Computed values

According to r²SCAN+rVV10, C12H12Cl3N2Sb [P-1] has a shear modulus of 5.9 GPa, a Young's modulus of 15.9 GPa, a Poisson ratio of 0.34, a density of 1.95 g/cm³, a hydrostatic bulk modulus of 12.3 GPa and a universal anisotropy index of 11. At the r2SCAN meta-GGA level, La2Zn4Al3Sn [P-4m2] shows an interband ε2 (3 eV) of 17 and an interband ε2 (5 eV) of 7.5. According to r2SCAN meta-GGA, Li2CoIn8 [P4/mmm, tetragonal] has a states at the Fermi level per eV per atom of its element (Co 3d) of 0.93, a states at the Fermi level per eV per atom of its element (In 5s) of 0.075 and a states at the Fermi level per eV per atom of its element (In 5p) of 0.27. At the r2SCAN meta-GGA level, KTlH2Cl4 [I422, tetragonal] shows an electron mass (in the ab plane) of 0.64 m_e and an electron mass (along c) of 0.59 m_e. According to r2SCAN meta-GGA, Ce2PtIn8 [P4/mmm, tetragonal] has a sizes of spin moments (with spin-orbit coupling, Ce) of 0.96 μB. According to r2SCAN meta-GGA, La2Ni3RhSb4 [P-4m2] has a volume of 21 Å³/atom. According to r2SCAN meta-GGA, AgCuTiSe3 [P21/m] has a field gradient Vzz (Ti) of 1.30 ×10²¹ V/m², a field gradient's asymmetry (Ti) of 0.81, a quadrupole coupling size (Ti) of 7.74 MHz and a highest NQR line (Ti) of 1.54 MHz. According to r2SCAN meta-GGA, Tm8Rh5C12 [C2/m, monoclinic] has a mean Bader basin volume (Tm) of 13.7 Å³, a mean Bader basin volume (Rh) of 19.5 Å³ and a mean Bader basin volume (C) of 11.6 Å³. According to r2SCAN meta-GGA, ZrVCu2Ge4 [P4mm] has a hydrostatic bulk modulus of 132 GPa. At the r²SCAN shifted to the HSE06 gap level, La2MgPdO6 [R-3] shows an onset of direct absorption at 1 per μm of 3.77 eV, a computed onset above band gap of 0.26 eV, an onset of direct absorption at 10 per μm of 3.97 eV, a direct absorption at 589 nm of 0.00 per μm and an efficiency of an ideal solar cell 0.5 μm thick by direct absorption of 0.5 %. According to r²SCAN + SOC, WFeB4 [P-6m2, hexagonal] has a magnetic anisotropy constant of 1.01 MJ/m³ and a magnetic anisotropy energy of 0.33 meV per magnetic atom. According to r2SCAN meta-GGA, LaCuGa5 [P4/mmm, tetragonal] has an interband ε2 (0.5 eV) of 111, an interband ε2 (0.75 eV) of 77, an interband ε2 (1 eV) of 42, an interband ε2 (1.25 eV) of 27, an interband ε2 (1.5 eV) of 35 and an interband ε2 (2 eV) of 28.